Crystal  Symmetry  Method  Result
Sn<sub>3</sub>BaAs<sub>3</sub>  R-3  r2SCAN+rVV10  single-layer thickness (outermost atoms, center to center) 7.08 angstrom; relaxation strain of the exfoliated layer 1.8 %; interlayer spacing in the crystal 10.16 angstrom; shortest distance between atoms in adjacent layers 3.69 angstrom
LaSbS<sub>3</sub>  P2<sub>1</sub>/c  r2SCAN+rVV10  single-layer thickness (outermost atoms, center to center) 5.57 angstrom; interlayer spacing in the crystal 6.79 angstrom; shortest distance between atoms in adjacent layers 3.37 angstrom
C8H7KS2  P21/c  r2SCAN+rVV10  single-layer thickness (outermost atoms, center to center) 11.41 angstrom; interlayer spacing in the crystal 11.12 angstrom; shortest distance between atoms in adjacent layers 2.44 angstrom
gallium monoselenide (GaSe)  P-6m2  r2SCAN+rVV10  single-layer thickness (outermost atoms, center to center) 4.75 angstrom; relaxation strain of the exfoliated layer 0.0 %; interlayer spacing in the crystal 8.03 angstrom; shortest distance between atoms in adjacent layers 3.94 angstrom
LiMnBr3  P21/m  r2SCAN+U+rVV10  single-layer thickness (outermost atoms, center to center) 6.21 angstrom; relaxation strain of the exfoliated layer -0.1 %; interlayer spacing in the crystal 9.41 angstrom; shortest distance between atoms in adjacent layers 3.92 angstrom
titanium(III) oxybromide (TiOBr)  Pmmn  r2SCAN+U+rVV10  single-layer thickness (outermost atoms, center to center) 5.61 angstrom; relaxation strain of the exfoliated layer 0.0 %; interlayer spacing in the crystal 8.50 angstrom; shortest distance between atoms in adjacent layers 3.88 angstrom
AcI2Br  Cmcm  r2SCAN+rVV10  single-layer thickness (outermost atoms, center to center) 4.27 angstrom; interlayer spacing in the crystal 6.88 angstrom; shortest distance between atoms in adjacent layers 3.99 angstrom
SiS2  P21/c  r2SCAN+rVV10  single-layer thickness (outermost atoms, center to center) 5.66 angstrom; interlayer spacing in the crystal 5.95 angstrom; shortest distance between atoms in adjacent layers 3.64 angstrom
In<sub>3</sub>Se<sub>4</sub>  R-3m  r2SCAN+rVV10  single-layer thickness (outermost atoms, center to center) 9.75 angstrom; relaxation strain of the exfoliated layer -0.2 %; interlayer spacing in the crystal 12.75 angstrom; shortest distance between atoms in adjacent layers 3.80 angstrom
CrInBr<sub>6</sub>  C2  r2SCAN+U+rVV10  single-layer thickness (outermost atoms, center to center) 2.98 angstrom; interlayer spacing in the crystal 6.21 angstrom; shortest distance between atoms in adjacent layers 3.81 angstrom
C7H3CdNO4  P21/c  r2SCAN+rVV10  single-layer thickness (outermost atoms, center to center) 10.53 angstrom; interlayer spacing in the crystal 9.87 angstrom; shortest distance between atoms in adjacent layers 2.00 angstrom
VFeTe<sub>4</sub>  C2/m  r2SCAN+rVV10  single-layer thickness (outermost atoms, center to center) 3.30 angstrom; interlayer spacing in the crystal 6.48 angstrom; shortest distance between atoms in adjacent layers 3.89 angstrom